the CF3COOH adsorption complex on clean Ir(111) (coverage 0.98 per nm², intact) was studied in vdW-DF2, where its shortest adsorbate–surface C–Ir distance equals 2.17 Å.